First-principles data

formula, space group, system, theory, result
GaO, Pnnm, -, r2SCAN+rVV10, net magnetization 0.00 μ_B/atom
HfSr₂S₄, Pbam, (021) surface plane, r2SCAN+rVV10, specific surface energy 0.66 J/m2